Simulation summary

compound & symmetry & method & result \\
\hline
C5H6N6S4 & P-1 & r2SCAN+rVV10 & effective hole mass 12° away from the [101] direction 4.0 mₑ; hole effective mass m$_{h}$* at 13° from the b* axis 7.7 mₑ; effective hole mass 28° away from the [11−1] direction 21 mₑ \\
Yb$_{3}$AgO$_{6}$ & P-1, No. 2 & r2SCAN & hole effective mass m$_{h}$* at 10° from the b* axis 3.5 mₑ; hole effective mass m$_{h}$* at 2° from [100] 4.4 mₑ; effective mass of holes at 10° to the ab-plane normal 34 mₑ \\
PuHfBr6 & C2/m & r2SCAN+rVV10 & effective hole mass 3° away from the [101] direction 1.6 mₑ; hole effective mass perpendicular to that direction 13 mₑ \\
weberite Na$_{2}$CuInF$_{7}$ & - & r2SCAN & m$_{h}$* along b 17 mₑ; m$_{h}$* along a 20 mₑ; m*$_{h}$,∥c 34 mₑ \\
In$_{2}$TiO$_{3}$ & Pnma, No. 62 & r2SCAN+U & m$_{h}$* along b 1.4 mₑ; m*$_{h}$,∥c 2.1 mₑ; m$_{h}$* along a 3.0 mₑ \\
C2H8N4O6Zn & P-1 & r2SCAN+rVV10 & effective mass of holes at 17° to the ab-plane normal 6.8 mₑ; effective hole mass 5° away from the [110] direction 16 mₑ \\
K$_{2}$TcI$_{4}$Cl$_{2}$ & C2/m, No. 12 & r2SCAN+rVV10 & m$_{h}$* along b 0.53 mₑ; m*$_{h}$,∥c 0.67 mₑ; hole effective mass along a* 6.9 mₑ \\
PbAlO(BO3) & Pbcn & r2SCAN & m$_{h}$* along b 0.91 mₑ; m*$_{h}$,∥c 1.4 mₑ; m$_{h}$* along a 2.4 mₑ \\
AlS (aluminium monosulfide) & C2/m, No. 12 & r2SCAN+rVV10 & hole effective mass m$_{h}$* at 10° from [100] 0.23 mₑ; m$_{h}$* along b 5.3 mₑ; effective mass of holes at 10° to the ab-plane normal 8.4 mₑ \\
RaFeCl$_{4}$ & I4$_{1}$22, No. 98 & r2SCAN+U+rVV10 & m*$_{h}$,∥c 9.3 mₑ \\
YScO$_{3}$ (yttrium orthoscandate) & Imma, No. 74 & r2SCAN & m$_{h}$* along a 0.68 mₑ; m*$_{h}$,∥c 1.8 mₑ; m$_{h}$* along b 2.9 mₑ \\
C$_{10}$H$_{16}$F$_{6}$N$_{10}$O$_{2}$Si & P-1, No. 2 & r2SCAN+rVV10 & hole effective mass at 2° from the normal to the bc plane 2.9 mₑ; m$_{h}$* along b 9.8 mₑ \\
CdZn$_{4}$Te$_{5}$ & P3m1, No. 156 & r2SCAN+rVV10 & m$_{h}$ (∥ ab) 0.61 mₑ \\
C$_{10}$H$_{21}$Cl$_{2}$N$_{3}$OPt & P-1, No. 2 & r2SCAN+rVV10 & effective mass of holes at 4° to the c-axis 17 mₑ; hole effective mass m$_{h}$* at 8° from the b* axis 46 mₑ \\
PbGa$_{2}$Cl$_{2}$F$_{6}$ & P-3m1, No. 164 & r2SCAN+rVV10 & m$_{h}$ (∥ ab) 40 mₑ; m*$_{h}$,∥c 28 mₑ \\
CaLaAgS3 & Pnma & r2SCAN & m*$_{h}$,∥c 0.51 mₑ; m$_{h}$* along b 1.2 mₑ; m$_{h}$* along a 1.5 mₑ \\